Simulation summary

[DFT (r2SCAN)] skutterudite YRu4P12: min ω_opt(Γ) = 62 cm-1, highest Γ-point phonon frequency without LO–TO splitting = 425 cm-1
[DFT (r2SCAN)] ZnAl intermetallic (P4/nmm): r2SCAN resistivity of a square wire of width 8 nm at 300 K = 8.9 μΩ·cm